orthorhombic Bi2Sr2Zn in Cmc21 was studied in r²SCAN+SOC, where its theoretical band-gap energy equals 0.00 eV. tetragonal AgCuZr2 in P4/mmm was studied in r2SCAN meta-GGA (remark: without LO-TO splitting), where its highest Γ-point phonon frequency equals 183 1/cm. MgW4AlC2 in P-6m2 was studied in HSE06 hybrid DFT, where its theoretical band-gap energy equals 0.00 eV. Within PET-OMAD-S (machine-learned potential), cubic In4NSb3 in P-43m is found to have an E_form of 0.10 eV/atom.